formula, symmetry, functional, remark, formation energy [eV/atom]
Ta2AuMg, P4/mmm, DFT-PBEsol, -, 0.18
niobium vanadium carbide (NbV2C2), No. 166, r²SCAN+SOC, -, -0.62
Ca2OS, No. 166, MACE-MPA-0 (machine-learned potential), -, -2.50
Sc8S5O7, C2, vdW-DF-cx, doubtful: it includes the strain energy of another functional's geometry, -2.89